{"compound": "PtSc2SnO6", "space_group": "P-6m2, No. 187", "method": "PBEsol", "ρ [g cm⁻³]": 6.627, "average nearest-neighbour interatomic distance [Å]": 2.060, "lattice constant a [Å]": 3.538, "cell length c [Å]": 11.55, "mean distance d_avg of the 5 nearest atoms from the Pt site [Å]": 2.030}
{"compound": "Cd2Bi2O7", "space_group": "Fd-3m, No. 227", "method": "PBE+D3", "remark": "doubtful: it includes the strain energy of another functional's geometry", "E_f [eV atom⁻¹]": -0.73}
{"compound": "WTaAl10", "space_group": "P312", "method": "SevenNet-l3i5 (machine-learned potential)", "polycrystalline shear modulus in the Voigt-Reuss-Hill approximation [GPa]": 39.06, "Young's modulus E in the Hill approximation [GPa]": 106.2, "stiffness matrix element C11 [GPa]": 173.0, "stiffness matrix element C12 [GPa]": 111.7, "stiffness matrix element C13 [GPa]": 93.35, "stiffness matrix element C33 [GPa]": 190.3}
{"compound": "BaSr2Ti2SnO9", "space_group": "P3m1, No. 156", "system": "+1% (11-20) biaxial strain", "method": "rSCAN", "electron band mass [mₑ]": 1.42}